* Ag2GeSiTe4 (space group Aem2, #39): OFR2 (remark: doubtful: it includes the strain energy of another functional's geometry) energy relative to the Fmm2 order 42.92 meV/atom